DFT results

According to r2SCAN on HSE06 geometries, the Hf_Si-V_O associate in α-quartz silicon(IV) oxide in P3₂21, #154 (charge +1, spin 1/2, about C1 symmetry, nucleus: O with 2 Si at 1.59 to 1.64 Å, 1.59 Å from the atom with the most spin) (remark: this charge is never the stable one; in a test radical the isotropic part was over 25% off the all-electron value) has an isotropic ¹⁷O hyperfine coupling a of -56.6 MHz and an axial ¹⁷O hyperfine coupling b (A∥ = a + 2b) of -10.4 MHz.
According to r2SCAN, a Ga atom (bonded to 4 O; to 5 O without the defect; 2.19 Å from the defect) at an O vacancy holding one H (charge -1; as H on metal; the missing O was bonded to 4 Ga; nearest metals Ga at 1.9 Å, Ga at 2.1 Å, Ga at 2.2 Å, Ga at 2.3 Å and Ga at 3.2 Å) in amorphous Ga2O3 (remark: such values missed their lab check; a learned potential made the glass; metals trap two of the electrons, and in HSE06 such forms are almost never as stable as charge +1) has a quadrupole coupling C_Q of ⁷¹Ga of 27.3 MHz and a field-gradient asymmetry η of 0.18.
At the ωB97M-V//ωB97X-D3(BJ) level, the gas-phase dissociative electron attachment e⁻ + Rh(allyl)3 → Rh(allyl)2 + allyl⁻ (remark: not checked against measurements) shows a thermochemical threshold energy at 0 K of 1.55 eV.
According to r2SCAN+rVV10, HfO₂ (polar orthorhombic Pca2₁) doped with Sc on 12.5% of the cation sublattice and charge-balanced by vacancies on 3.12% of O sites ((111)-oriented film at +2% biaxial strain, single Hf₂₈Sc₄O₆₂ special quasirandom structure) (remark: not checked against measurements) has a mean static permittivity (at fixed strain) of 23.3, a static permittivity normal to the film (at fixed strain) of 22.1, a mean optical permittivity of 4.65, a static permittivity along the long axis a (at fixed strain) of 20.4, a static permittivity along b (at fixed strain) of 23.4 and a static permittivity along the polar axis c (at fixed strain) of 26.2.
At the r2SCAN with semicore states level, a Zn atom (bonded to 4 O at 1.91 to 2.02 Å) in non-crystalline In–Ga–Zn oxide with [In]:[Ga]:[Zn] = 2:1:3 (defect-free, melt-quenched sample 2) (remark: such values missed their lab check; a learned potential made the glass; the sign means little, as η is near 1) shows a quadrupole coupling C_Q of ⁶⁷Zn of -14.0 MHz.
At the rev-vdW-DF2//r2SCAN+rVV10 level, the etch step (*Si)2(*SiH)SiH + HF(g) → (*Si)2SiHF + *SiH2 (HF breaking the Si-Si dimer bond) on Si(100) 2×1 with both atoms of every dimer bearing one H (1.18 nm² supercell) (remark: r2SCAN+rVV10 missed its lab check on barriers) shows an activation barrier (from the adsorbed state) of 1.44 eV, a transition-state energy (relative to the separated reactants) of 1.25 eV, a reverse barrier of 2.40 eV and an overall barrier (largest rise from any state to a later one) of 1.44 eV.
At the ωB97M-V//ωB97X-D3(BJ) level, the electron-induced dipolar dissociation of gaseous RuI(CO)₄ into I⁻ and Ru(CO)₄⁺ (remark: not checked against measurements; far from the other functionals) shows a thermochemical threshold energy at 0 K of 6.16 eV.
According to LDA, ZrO₂ (polar orthorhombic, Pca2_1) co-doped with Al on 6.25% and Gd on 6.25% of cation sites, with charge-compensating vacancies on 3.12% of the O sublattice (fully relaxed, one Zr₂₈Al₂Gd₂O₆₂ special quasirandom structure (SQS), single-domain, x_1 along the long axis and x_3 along P, with P referenced to fluorite) (remark: not checked against measurements; a more distorted form of the stress-free polar phase is lower) has a piezoelectric constant e33 of -2.28 C/m², a piezoelectric constant e31 of -1.20 C/m², a piezoelectric constant e32 of -1.58 C/m², a piezoelectric constant e15 of -0.11 C/m² and a piezoelectric constant e24 of 0.87 C/m².
According to HSE06, the point defect C_Al in AlN (aluminium nitride) (most stable configuration of each charge state) (remark: not checked against measurements) has a transition level above the valence band top at a hydrostatic volume change of +1.5% (+1/0) of 3.805 eV, a transition level above the valence band top at +2% biaxial strain in the (001) plane (+1/0) of 3.352 eV, a transition level above the valence band top at -1% strain under uniaxial stress along [100] in the most favourable orientation (+1/0) of 3.944 eV and a transition level above the valence band top at +1% strain under uniaxial stress along [100] in the most favourable orientation (+1/0) of 3.781 eV.
At the r2SCAN+rVV10 level, a free-standing (111) slab of polar orthorhombic (Pca21) ZrO₂ with 5 cation layers (polarization along c, 2 F⁻ adsorbed on the positive surface and 2 O replaced by F on the negative surface per 46 Å² cell) (remark: not checked against measurements) shows a mean bond length in cation layer 1 (counted from the polarization's positive face) of 2.118 Å, a mean bond length in cation layer 2 (counted from the polarization's positive face) of 2.155 Å, a mean bond length in cation layer 3 (counted from the polarization's positive face) of 2.158 Å, a mean bond length in cation layer 4 (counted from the polarization's positive face) of 2.154 Å and a mean bond length in cation layer 5 (counted from the polarization's positive face) of 2.118 Å.
At the binary-encounter-Bethe (BEB) theory on Hartree-Fock orbitals with an ωB97M-V threshold level, gaseous InEtCl2 (name: dichloro(ethyl)indium) (remark: not checked against measurements) shows an electron-impact ionization rate coefficient (Maxwellian electrons, kT = 2 eV) of 2.6e-16 m³/s, an electron-impact ionization rate coefficient (Maxwellian electrons, kT = 3 eV) of 2.5e-15 m³/s, an electron-impact ionization rate coefficient (Maxwellian electrons, kT = 5 eV) of 1.8e-14 m³/s and an electron-impact ionization rate coefficient (Maxwellian electrons, kT = 10 eV) of 1e-13 m³/s.
At the HSE06//r2SCAN+rVV10 level, the removal of one surface atom as HfF4(g) on rearranged form of amorphous HfO2 with F, after replacing 3.3 O per nm² by 2 F each (1.20 nm² cell) (remark: not checked against measurements; a rebuilt layer, which a real surface needn't reach; an upper bound; one patch of a glass that a learned potential made; the slab may be too thin) shows a removal energy (at the easiest site found, with any ligands taken from the surface) of 2.16 eV.
According to r2SCAN+rVV10, the 6-cation-layer free-standing (001) slab of C2/m θ-Al₂O₃ (indices based on a 11.8 × 2.9 × 5.6 Å unit cell, +2% in-plane biaxial strain, no adsorbates) (remark: the same calculation in HSE06 missed its lab check; the k-mesh can miss a band edge) has an ionisation energy (from the bulk band edge, mean of both faces) of 9.72 eV.
According to harmonic transition-state theory on RPBE//rev-vdW-DF2, the reaction Si2H6* → 2 SiH3* on Ru(0001) precovered with 11.8 Si per nm² (1.02 nm² cell) (remark: the surface itself rearranges; the layer rearranges into a lower form than its reference; the layer has a lower arrangement that the search missed; a lower path, on which other bonds change too, may exist) has a log10 of the backward rate constant in s⁻¹ (300 °C, per site at unit coverages) of -9.8.
According to PBEsol on r2SCAN geometries, Pt dissolved in ZrN (zirconium(III) nitride) in Fm-3m, #225 (chemical-potential range limited by precipitation of the pure elements or by vacancies forming spontaneously, without other compounds as competing phases) (remark: not checked against measurements) has an equilibrium activation energy of diffusion as an interstitial, from its most stable site (Zr-rich) of 7.76 eV and an equilibrium activation energy of diffusion as an interstitial, from its most stable site (N-rich) of 7.95 eV.
According to optB88-vdW//rev-vdW-DF2, the reaction BHCl* → BCl* + H* on Rh(211) (remark: not checked against measurements) has a reaction energy (each species adsorbed separately) of -0.46 eV.